HfMn3P2 (space group C2/m, No. 12) by r²SCAN → size of the spin moment per hafnium atom with spin-orbit interaction included 0.09 μ_B, total spin magnetization with SOC 3.10 μB per formula unit
MnIrGe (space group P-62m, No. 189) by r²SCAN → size of the spin moment per manganese atom with spin-orbit interaction included 3.85 μ_B
HfV2Fe9 (space group R-3m, No. 166) by r²SCAN → size of the spin moment per hafnium atom with spin-orbit interaction included 0.40 μ_B, size of the spin moment per vanadium atom with spin-orbit interaction included 2.28 μ_B, total spin magnetization with SOC 16.01 μB per formula unit
Sr3SnN (space group Pm-3m, No. 221) by r²SCAN+rVV10 → size of the spin moment per tin atom with spin-orbit interaction included 0.00 μ_B, total spin magnetization with SOC 0.00 μB per formula unit